DFT results

compound & system & theory & remark & result \\
\hline
Ge monovacancy near the interface between GeO$_2$ and Ge(001) & 8.4 Å into Ge from interface 2, 4-fold Ge-coordinated site & HSE06 & one site in one model & net spin moment (charge state -2) 0.00 μB; shortest distance across the vacancy, Ge-Ge (charge state -2) 3.05 Å \\
(C_O + H) near the a-SiO$_2$/a-InGaZnO$_4$ interface (model 2) & a-InGaZnO$_4$ side of interface 1, d = 6.6 Å & HSE06 & one site in one model; the defect moves or rebonds away from this site; its depth differs with its charge & net spin moment (charge state +4) 1 μB; largest Hirshfeld spin of one atom, on C (charge state +4) 0.45 μB \\
substitutional Si on the C site near the SiO$_2$/4H-SiC(11$\bar{2}$0) interface & on the 4H-SiC side, 0.5 Å from interface 1, site with 4 Si nearest neighbors & HSE06 & one site in one model; involves a charge that breaks a bond of the interface's own & net spin moment (charge state -2) 0.00 μB; length of the Si atom's shortest bond, to O (charge state -2) 1.705 Å; intrinsic atomic orbital (IAO) charge of the Si atom (charge state -2) 0.26 e \\
interstitial Ga atom in the vicinity of the a-Al$_2$O$_3$/a-InGaZn$_4$O$_7$ interface & interface 1, 0.2 Å into a-Al$_2$O$_3$, charge +3: bonded to 4 O, charge +1: bonded to 3 O + 2 Zn & HSE06 & one site in one model & net spin moment (charge state +1) 0.00 μB; length of the Ga atom's shortest bond, to O (charge state +1) 1.894 Å; intrinsic atomic orbital (IAO) charge of the Ga atom (charge state +1) 0.25 e \\
N on O's site near the interface of amorphous Al2O3 on amorphous InGaZnO4 & 5.2 Å into the amorphous Al2O3 from interface 2, at a site bonded to 3 Al & HSE06 & one site in one model & net spin moment (charge state +5) 0.00 μB; length of the N atom's shortest bond, to O (charge state +5) 1.169 Å; intrinsic atomic orbital (IAO) charge of the N atom (charge state +5) 0.35 e \\
interstitial O atom in the vicinity of the a-HfO$_2$/a-Al$_2$O$_3$ interface & on the a-Al$_2$O$_3$ side, 0.9 Å from interface 2, bonds: 2 O at charge +2, 2 Al and 2 Hf at charge -2 & HSE06 & one site in one model; its depth differs with its charge & net spin moment (charge state +1) 1 μB; length of the O atom's shortest bond, to O (charge state +1) 1.358 Å; intrinsic atomic orbital (IAO) charge of the O atom (charge state +1) -0.13 e; largest Hirshfeld spin of one atom, on O (charge state +1) 0.57 μB \\
O vacancy decorated with 2 H atoms in the interfacial region of orthorhombic HfO$_2$(100) on amorphous SiO$_2$ & at a depth of 0.7 Å in orthorhombic HfO$_2$, measured from interface 1 & HSE06 & one site in one model & net spin moment (charge state -1) 1 μB; largest Hirshfeld spin of one atom, on Hf (charge state -1) 0.39 μB \\
SiO$_2$/Si$_{0.75}$Ge$_{0.25}$(001) interface with the Si$_{0.75}$Ge$_{0.25}$ strained to Si & Si dangling bond (backed by two Si and one Ge, a centre of the Pb family) with P in place of the Si near the interface, depth in Si$_{0.75}$Ge$_{0.25}$ = 0.9 Å, relative to interface 1 & HSE06 & one site in one model & net spin moment (charge state 0) 0.00 μB; length of the P atom's shortest bond, to Si (charge state 0) 2.236 Å; intrinsic atomic orbital (IAO) charge of the P atom (charge state 0) -0.25 e \\